formula & system & theory & remark & result \\
\hline
hydroxyl-covered (0001) face of alpha-Al$_{2}$O$_{3}$ bearing 15.3 bridged OH groups per square nanometre & surface O atom (bonded to 2 Al, and to Al of the adsorbate; accepting an H bond from O; 0.1 Å above the adsorbate-free surface's top heavy atom) beside the adsorbed product of the step O-SiMe3* + AlMe3 → O-AlMe2* + SiMe4 (earlier: SiMe3(NMe2) binds at O-H and loses NMe2 as HNMe2), coverage 0.73 per nm² & r²SCAN ΔSCF on r²SCAN+rVV10 geometries & its lab check passed, but had no case like this; the product may have lower forms & O 1s BE (vs. E$_{vac}$ of the adsorbate-free surface, one-point calibration to experiment) 534.07 eV; ΔE$_{B}$(O 1s) relative to the substrate line -0.17 eV; initial-state component of the O 1s binding energy shift with respect to the substrate line -0.47 eV; ΔBE_final(O 1s) vs. substrate peak 0.30 eV \\
amorphous InGaZnO$_{4}$ (quenching rate = 3 K/ps) with one O atom replaced by N & at an O site originally bonded to Zn at 1.98 Å, In at 2.15 Å, In at 2.17 Å, In at 2.19 Å & r2SCAN meta-GGA & a learned potential made the glass; not checked against measurements, and a related check on crystals missed; a single hole may be bound too weakly; one site in one model & trap depth E$_{c}$ − E$_{t}$ (+/0) 0.85 eV; trap depth E$_{c}$ − E$_{t}$ (0/-) 0.62 eV; trap level E$_{t}$ − E$_{v}$ (+/0) 0.70 eV; trap level E$_{t}$ − E$_{v}$ (0/-) 0.93 eV \\
clean (110) surface of InP & reaction Zn(CH3)2(g) → ZnCH3* + CH3* (dissociative adsorption; ZnCH3 goes to the P atom and CH3 to the In atom) at two top atoms that surface each other across a trough (bare In and bare P), 1.47 nm² cell & HSE06-D3(BJ)//r²SCAN+rVV10 & not checked against measurements & binding energy before reaction (negative if bound) -1.05 eV; reaction energy from separated reactants to product -1.01 eV \\
magnesium and titanium co-doped zinc blende AlN, 16.7 at.% Mg and 16.7 at.% Ti on the cation sublattice & stress-free, one quasi-random Al32Mg8Ti8N48 cell & r²SCAN+rVV10 & - & effective coordination number (ECN) of Al 3.9; mean bond distance of Al to its bonded neighbours 1.897 Å; effective coordination number (ECN) of Ti 4.0; mean bond distance of Ti to its bonded neighbours 1.919 Å; effective coordination number (ECN) of Mg 3.9; mean bond distance of Mg to its bonded neighbours 2.051 Å \\
trivalent Si center back-bonded to two Si atoms and one O atom near the interface of Si(001)/SiO$_{2}$/HfO$_{2}$ & 0.6 Å into the Si from interface 1, the upper (001) face of Si against SiO2, total charge 0, reaction: Si• + H2O → Si-OH + H & HISS & one path at one site in one model; the released atom ends up bonded, not free; an end point may not be fully relaxed; not checked against measurements & saddle-point energy relative to the neutral dangling bond and H$_{2}$O at infinite separation 0.71 eV \\
fluorine-terminated m-ZrO$_{2}$($\bar{1}$11) with a F surface density of 18.0 nm⁻² & reaction Zr(hfac)4* → Zr vacancy + Zr(hfac)4(g) at a top Zr atom (originally bonded to already come out onto the surface, 6.4 Å from its site, and has 6 F), in a rebuilt form of the surface, 1.33 nm² cell & ωB97M-V//r²SCAN+rVV10 & not checked against measurements; crowded by its periodic images; the surface has many rebuilt forms, and lower ones may exist; the surface is metastable, as it has a lower form & etch product desorption energy 2.58 eV \\
the reaction MoO2Br2* + Al* → MoO2Br* + AlBr* on Mo(110) & - & rev-vdW-DF2 & this method puts whole depositions too far uphill & reaction energy relative to isolated adsorbed species, without coadsorbate interactions 0.34 eV \\
SiO2 on Si(001) (model 3) & O atom (bonded to 1 Si at 1.53 Å; 0.0 Å from the defect's centre; 5.5 Å into the amorphous SiO2 from the interface) at an O dangling bond (backed by one Si) (charge -1; 5.5 Å into the amorphous SiO2 from the interface) in a stack & HSE06 ΔSCF & atoms' shifts narrowly missed their lab check; one small model of the interface & O 1s chemical shift from the average binding energy in the bulk-like region of the amorphous SiO$_{2}$ in the absence of the defect -5.43 eV \\